DFT results

formula & symmetry & method & remark & mixing energy relative to VCo3 and VNi3 in the Pm-3m structure [meV/atom] \\
\hline
NiCo5V2 & I4/mmm & RPA@PBEsol & doubtful: it includes the strain energy of another functional's geometry & -19.98 \\
Ni2CoV & P4/mmm & BEEF-vdW & doubtful: it includes the strain energy of another functional's geometry & -27.66 \\